- bcc tungsten: PBE average DOS within approximately ±0.2 eV of the Fermi level 0.457 states/eV per atom, Fermi-surface average of vF 8.031 10⁵ m/s
- Li2TaNbO6 [C2], +1% uniaxial strain along [001], other dimensions held: PBEsol (remark: doubtful) harmonic mean of the directional hole effective masses 1.496 m_0